Q: What does DFT-r2SCAN give for an O atom (bonded to 2 In and 2 Zn at 2.00 to 2.35 Å) in underdense amorphous InGaZnO4 of density 5.53 g/cm³ (pristine, quenched model 1) (remark: such values missed their lab check; a learned potential made the glass; the sign means little, as η is near 1)?
A: The NQCC C_Q for ¹⁷O is -2.06 MHz and the EFG tensor asymmetry is 0.99.